DFT results

- trigonal InGa$_{3}$Sb$_{2}$As$_{2}$ in P3m1: r²SCAN calculated energy gap 0.0 eV
- triclinic K$_{2}$CaTiSe$_{4}$ in P1: r²SCAN0 calculated energy gap 2.7 eV
- trigonal LaTiNi$_{2}$Ge$_{2}$ in P$\bar{3}$m1, under biaxial strain of +3% in the (0001) plane: rVV10 calculated energy gap 0.0 eV
- hexagonal VNbCo$_{6}$ in P$\bar{6}$m2, in the VCrCo$_{6}$ lattice: HSE06 calculated energy gap 0.0 eV
- rhombohedral magnesium metastannate in R32: HSE06@PBE calculated energy gap 3.9 eV [experimental value: MgSnO3 (phase not stated): optical gap 3.38 eV (film, direct allowed, spray-deposited from 1:1 Mg:Sn solution, annealed at 500 C, Tauc plot)]
- tetragonal Co$_{2}$Al$_{3}$ in I4/mmm, pressurized to 4.5 GPa: TM calculated energy gap 0.0 eV
- monoclinic Na$_{2}$YBiO$_{4}$ in P2/m: r²SCAN calculated energy gap 2.5 eV
- SiSe2 in Ibam, -1.5% uniaxial strain along [100]: PBEsol+D3(BJ) calculated energy gap 1.9 eV [experimental value: unstrained SiSe2 (phase not stated): band gap 2.4 eV]